| crystal | space group | case | functional | remark | result |
|---|---|---|---|---|---|
| Co2B | I4/mcm | (101) surface, 6.4 Å film | DFT (PBE) | - | net moment 0.7 μB/atom |
| ordered Ge2.5Si0.5N4 | Pm | - | r2SCAN meta-GGA | - | lattice constant a 7.966 Å; lattice constant b 3.052 Å; lattice constant c 7.979 Å |
| ordered Sn0.25Ge0.75 | P-4m2 | neutral Sn vacancy, 32-atom simulation cell, Sn-rich chemical potentials | DFT (PBEsol) | doubtful: it includes the strain energy of another functional's geometry | defect formation energy 2.4 eV |
| Y-Ni compound YNi | - | (001)-oriented film, t ≈ 11 Å, outermost Ni atoms replaced with Cr | DFT (PBEsol) | - | density of states within about 0.2 eV of the Fermi level 0.930 states/eV per atom; spin polarisation near the Fermi level -11.60 %; largest spin moment on one atom 3.386 μB |